Computed values

crystal	system	functional	remark	work function of the bare surface [eV]
bare (111)-oriented aluminum surface	ordered monolayer of the alkyne C8H6 (R-C≡CH → RCC* + ½ H2, R = phenyl), packing density 3.63 molecules/nm², 1 per supercell	rev-vdW-DF2	not checked against measurements	4.25
bare ZrN(100) surface	ordered monolayer of the phosphonic acid C4H11O3P (R-PO(OH)2 → RPO3H* + ½ H2, R = butyl), packing density 3.18 molecules/nm², 1 per supercell	optB88-vdW on rev-vdW-DF2 geometries	not checked against measurements; noisy by about 0.05 eV	2.70
bare RuO2(110)	ordered monolayer of the thiol C4H10S (R-SH → RS* + H*, R = butyl, H* on a surface anion), 3.4 molecules per nm², 2 per cell	r2SCAN+rVV10 on rev-vdW-DF2 geometries	not checked against measurements; r2SCAN+rVV10's magnetism here may be an artefact	5.61
bare (111)-oriented platinum surface	ordered monolayer of the phosphonic acid C4H11O3P (R-PO(OH)2 → RPO3* + H2, R = butyl), packing density 4.28 molecules/nm², 2 per supercell	optB88-vdW on rev-vdW-DF2 geometries	not checked against measurements; noisy by about 0.05 eV	5.99
bare β-Mo2N(001)	ordered monolayer of the thiol C6H6S (R-SH → RS* + ½ H2, R = phenyl), 3.69 molecules per nm², 2 per cell	BEEF-vdW on rev-vdW-DF2 geometries	not checked against measurements; r2SCAN+rVV10's magnetism here may be an artefact	4.06
bare (0001)-oriented cobalt surface	ordered monolayer of the thiol C6H5F9S (R-SH → RS* + ½ H2, R = 1H,1H,2H,2H-perfluorohexyl), packing density 3.81 molecules/nm², 2 per supercell	optB88-vdW on rev-vdW-DF2 geometries	not checked against measurements; noisy by about 0.05 eV	5.23
bare (110)-oriented niobium surface	ordered monolayer of the thiol C10H5F17S (R-SH → RS* + ½ H2, R = 1H,1H,2H,2H-perfluorodecyl), packing density 3.72 molecules/nm², 2 per supercell	optB88-vdW on rev-vdW-DF2 geometries	not checked against measurements; noisy by about 0.05 eV	4.70
bare (111)-oriented iridium surface	ordered monolayer of the amine C10H6F17N (R-NH2 → RNH2*, R = 1H,1H,2H,2H-perfluorodecyl), packing density 3.14 molecules/nm², 2 per supercell	rev-vdW-DF2	not checked against measurements	5.79